When rhombohedral BaAg4Sb2 [R-3m, No. 166] is calculated with PET-MAD-S 1.6 (machine-learned potential), the formation energy is -0.39 eV per atom.

We ran MACE-MPA-0 (machine-learned potential) on tetragonal Ca3Sc2O6 [I4/mmm, No. 139] and found that its formation energy is -3.22 eV per atom.

We ran rSCAN on NbRh2Zn [I4/mmm] and found that its formation energy is -0.59 eV per atom.

When rhombohedral InSnTe [R-3m, No. 166] is calculated with SevenNet-l3i5+D3(BJ) (machine-learned potential), the formation energy is -0.20 eV per atom.

When rhombohedral KTlI2 [R-3m, No. 166] is calculated with MS2, the formation energy is -1.16 eV per atom.

We ran r2SCAN on CrCo2PtN [P4/mmm] (remark: doubtful) and found that its formation energy is -0.20 eV per atom.

When rhombohedral Pb4CdS3Se2 [R3m, No. 160] is calculated with LDA (remark: doubtful: it includes the strain energy of another functional's geometry), the formation energy is -0.55 eV per atom.

We ran MACE-MPA-0 (machine-learned potential) on tetragonal Fe4MnPd2Ni [P4/mmm, No. 123] and found that its formation energy is 0.03 eV per atom.

When trigonal InGa2N2Sb [P3m1, No. 156] is calculated with MS-B86bl (remark: doubtful: it includes the strain energy of another functional's geometry), the formation energy is 0.20 eV per atom.

We ran LAK on AsInS2 [R3m] and found that its formation energy is -0.19 eV per atom.

We ran r2SCAN on rhombohedral Nb2Co3Cu [R-3m, No. 166] and found that its formation energy is 0.06 eV per atom.

When rhombohedral BaPb2Ta2O8 [R3m, No. 160] is calculated with LAK (remark: doubtful: it includes the strain energy of another functional's geometry), the formation energy is -2.67 eV per atom.

When trigonal Nb3CoNi2Si3 [P3m1, No. 156] is calculated with PBEsol, the formation energy is -0.19 eV per atom.

When pentlandite-type Co9Se8 is calculated with r2SCAN (remark: doubtful: it includes the strain energy of another functional's geometry), the formation energy is -0.21 eV per atom. Experiment gives it a formation enthalpy of -617.6 kJ/mol (298.15 K, direct synthesis calorimetry).

When trigonal CoPdSn2 [P-3m1, No. 164] is calculated with PBEsol, the formation energy is -0.31 eV per atom.

When C2H6Zn [P21/c] is calculated with LDA (remark: doubtful: it includes the strain energy of another functional's geometry), the formation energy is -0.05 eV per atom.